Simulation summary

formula; space group; case; method; result
tetragonal IrCo2NiAl4; P4/mmm, tetragonal; -; DFT (PBEsol); "unit cell dimension a 2.903 Å; c-axis lattice parameter 11.36 Å"
SrHfSb2Te2; Pmm2; under -0.75% of biaxial strain in the (100) plane (on the ordered crystal's own axes); DFT (PBEsol); "unit cell dimension a 4.193 Å; unit-cell parameter b 4.242 Å; c-axis lattice parameter 9.208 Å"
orthorhombic GeSi3O8; Immm, orthorhombic; iron substitutional on silicon (site 1 of 2), on 1 of 9 sublattice sites; DFT (r2SCAN); "unit cell dimension a 5.488 Å; unit-cell parameter b 5.993 Å; c-axis lattice parameter 6.030 Å; average distance from the dopant site to its 6 nearest neighbors 1.857 Å; lattice volume change on a per-atom basis 1.081 %"
monoclinic Sn2SSe3; Pc, monoclinic; -; r2SCAN+D3(BJ); "unit cell dimension a 6.168 Å; unit-cell parameter b 7.572 Å; c-axis lattice parameter 6.551 Å; conventional unit cell angle β 90.06 °"
monoclinic Ge3Si; C2/m, monoclinic; -; DFT (PBEsol); "unit cell dimension a 14.75 Å; unit-cell parameter b 3.959 Å; c-axis lattice parameter 6.853 Å; crystal density 4.611 g cm⁻³; average nearest-neighbor distance ⟨d_NN⟩ 2.416 Å; conventional unit cell angle β 117.7 °"
tetragonal In2GaSb3; I-4m2, tetragonal; -; DFT (PBE); "unit cell dimension a 4.582 Å; c-axis lattice parameter 19.43 Å; crystal density 5.412 g cm⁻³; average nearest-neighbor distance ⟨d_NN⟩ 2.786 Å; smallest interatomic separation 2.730 Å"
tetragonal Zr2GeSiO8; I-4, tetragonal; hafnium substitutional on zirconium (site 2 of 2), on 1 of 4 sublattice sites; DFT (PBE); "unit cell dimension a 4.843 Å; average distance from the dopant site to its 8 nearest neighbors 2.209 Å"
monoclinic Be12Ti; C2/m, monoclinic; -; DFT (PBE); "unit cell dimension a 8.445 Å; unit-cell parameter b 7.338 Å; c-axis lattice parameter 4.179 Å"